Computed values

With PBE+D3(BJ), we obtain for In4Ga4SSe7 in P3m1 (+1.5% biaxial strain in (0001), no Poisson relaxation) a calculated E_g of 0.28 eV. With LDA, we obtain for a two-dimensional crystal of InSe an ionization potential (IP) of 6.17 eV.